Computed values

When 4-atom Nb cluster on clean Si(100), p(2×2) asymmetric-dimer reconstruction (most stable configuration found, no reaction with the surface) is calculated with PBEsol (remark: the same calculation in r2SCAN+rVV10 missed its lab check; an atom lies within the surface; may include a change of the surface itself; the intact adatom is only metastable; a cluster fell apart in this method; the flat form isn't level), the energy gain per atom on clustering of isolated adatoms (positive if clustering is favourable) is 0.35 eV. When the clean distorted cubic TaN(100) surface with an adsorbed Sb_3 cluster (most stable configuration found, no reaction with the surface) is calculated with RPBE (remark: the same calculation in r2SCAN+rVV10 missed its lab check; a soft, vacancy-free slab, unlike the real crystal), the energy gain per atom on clustering of isolated adatoms (positive if clustering is favourable) is 0.41 eV and the E_(N−1) + E_1 − E_N (adsorbed clusters and isolated adatom) is 0.49 eV. We ran r2SCAN+rVV10 on a 6-atom Nb cluster on bare GaAs(110) (lowest form found, unreacted with the surface) (remark: this method missed its lab check; an atom lies within the surface; a larger cell may hold a lower, longer shape; rests on an intact structure that is metastable against reacting with the surface) and found that its energy gain per atom on clustering of isolated adatoms (positive if clustering is favourable) is 1.06 eV, its E_(N−1) + E_1 − E_N (adsorbed clusters and isolated adatom) is 0.93 eV, its energy per atom above the bulk-metal reference is 1.43 eV, its E_b = (E_slab + n E_atom − E_cluster/slab)/n is 5.33 eV, its fragmentation energy, N → 4 + 2 atoms, both fragments adsorbed is 1.99 eV and its fragmentation energy, N → 3 + 3 atoms, both fragments adsorbed is -0.76 eV. We ran r2SCAN+rVV10 on adsorbed Mn cluster of size n = 6 on an isolated MoS₂ monolayer with a 1/16 fraction of S vacancies in its top S plane (most stable configuration found, no reaction with the surface) (remark: this method missed its lab check; each separated part has a vacancy of its own) and found that its energy gain per atom on clustering of isolated adatoms (positive if clustering is favourable) is -1.08 eV and its fragmentation energy, N → 4 + 2 atoms, both fragments adsorbed is -0.46 eV. We ran rev-vdW-DF2 on a 4-atom magnesium cluster adsorbed on the α-cristobalite SiO₂(101) surface bearing 2.4 trimethylsiloxy and 2.4 OH groups per nm² (most stable configuration found, no reaction with the surface) (remark: the same calculation in r2SCAN+rVV10 missed its lab check; an atom lies within the surface; includes the cost of raising sunken adatoms to the surface) and found that its energy gain per atom on clustering of isolated adatoms (positive if clustering is favourable) is 0.19 eV.